{"formula": "(010) TiO2 surface", "sg": "Pnma", "case": "5.7-Å-thick slab", "xc": "DFT-HSE06", "theoretical band gap [eV]": 5.03, "experimental value": "bulk TiO2 (anatase, I41/amd): band gap 3.26 eV"}
{"formula": "(010) ordered Ge0.5Si0.5O2 surface", "sg": "Cmmm", "case": "9.2-Å-thick slab", "xc": "DFT-PBEsol", "surface energy [J/m²]": 1.22}
{"formula": "MoSeS", "sg": "C2/m", "case": "Te_S defect (site 2 of 2), 1/8 substitution", "xc": "PBE+D3(BJ)", "substitution energy [eV]": 1.28}
{"formula": "(100) GaSb surface", "sg": "I-4m2", "case": "13.9-Å-thick slab", "xc": "DFT-PBEsol", "work function [eV]": 4.14, "experimental value": "GaSb (F-43m): work function 4 eV (single crystal, (100) face, p-type)"}
{"formula": "InSn", "sg": "C2/m", "case": "(010) surface, 6.6 Å film", "xc": "DFT-PBEsol", "work function [eV]": 4.02}
{"formula": "(10-10) CsTlI2 surface", "sg": "P-3m1", "case": "4.5-Å-thick slab", "xc": "DFT-PBE", "surface energy [J/m²]": 0.10}
{"formula": "ordered Mg0.5Zn0.5Se0.25Te0.75", "sg": "Pm", "case": "P_Te defect (site 3 of 3), biaxial ε_∥ = +2% in (001) (parent hex. {0001}), 1/12 substitution", "xc": "PBEsol+D3", "theoretical gap between filled and empty levels [eV]": 0.000}
{"formula": "ordered W0.75Mo0.25Ge0.25Si1.75", "sg": "Cm", "case": "neutral Mo_W defect (site 1 of 3), vs. pure elements, 36 atoms/cell", "xc": "MACE-MPA-0 (machine-learned potential)", "formation energy [eV]": -0.43}
{"formula": "CdSnO3", "sg": "C2/m", "case": "N_O defect (next to 3 Cd and 1 Sn), 5.56% N-doped", "xc": "DFT (LDA)", "theoretical gap between filled and empty levels [eV]": 0.179}
{"formula": "(0001) WMo2 surface", "sg": "P-3m1", "case": "5.4-Å-thick slab", "xc": "r²SCAN+rVV10", "density of states within about 0.2 eV of the Fermi level [states/eV per atom]": 1.020}
{"formula": "ordered Sn0.3Si0.7", "sg": "Cm", "case": "neutral v_Sn defect (site 3 of 3), supercell of 30 atoms", "xc": "DFT-r2SCAN", "mean outward shift of the defect site's first shell of neighbours [Å]": -0.610, "largest shift of a host atom [Å]": 0.741}
{"formula": "η2-AlCu", "case": "neutral v_Al defect (next to 6 Al and 6 Cu), supercell of 30 atoms", "xc": "DFT (LDA)", "density of states within about 0.4 eV of the Fermi level [states/eV per atom]": 0.233}